Calculated properties

We ran optB88-vdW//rev-vdW-DF2 on the reaction Ni(iPr-dad)2* → Ni(CH3CH(CH3)NCHCHNC(CH3)CH3)(iPr-dad)* + H* on Ni/Si-terminated NiSi(111) precovered with 3.9 I per nm² (1.54 nm² cell, iPr-dad: 1,4-diisopropyl-1,4-diazabutadiene) (remark: the same calculation in rev-vdW-DF2 missed its lab check on clean surfaces' barriers) and found that its activation barrier relative to the adsorbed reactant is 0.64 eV.
When the recoil ejection of O from the surface of WO3(001) (monoclinic, clean surface) (1.08 nm² slab at 0 K, outermost O launched along the outward normal, 1 bond to substrate W) is calculated with HSE06 on r²SCAN geometries (remark: not checked against measurements), the single-point removal energy of neutral O with no geometry optimization is 7.54 eV.
When Si-site Zn impurity at the 90-degree Shockley partial dislocation in cubic elemental silicon (Fd-3m, No. 227) (Burgers vector 1/6⟨112⟩, line along ⟨110⟩, glide plane (111), core structure: glide set, with the double-period reconstruction, one defect per 15.4 Å of line) is calculated with HSE06 on r²SCAN geometries (remark: the same calculation in r2SCAN missed its lab check), the dislocation binding energy with the Fermi level at the middle of the band gap, positive if attractive, defect charge -1 in the bulk and 0 at the dislocation core is 0.87 eV, the defect–dislocation interaction energy at defect charge q = 0, with attraction counted as positive is 1.22 eV, the defect–dislocation interaction energy at defect charge q = -1, with attraction counted as positive is 0.82 eV and the defect–dislocation interaction energy at defect charge q = -2, with attraction counted as positive is 0.67 eV.
When the decomposition of surface-bound Al(CH3)Cl2 to surface-bound Al(CH3)Cl and chlorine adatom on Rh(100) is calculated with harmonic transition-state theory on optB88-vdW//rev-vdW-DF2 (remark: the same calculation in rev-vdW-DF2 missed its lab check on barriers), the 200 °C forward rate constant, log10(k/s⁻¹) is 11.5, the 300 °C forward rate constant, log10(k/s⁻¹) is 11.7, the 400 °C forward rate constant, log10(k/s⁻¹) is 11.9, the log10 of the reverse rate coefficient in s⁻¹ per surface site at 300 °C, for unit coverages of the reacting species is 8.9 and the log10 of the reaction probability per incident gas molecule at 300 °C is 0.0.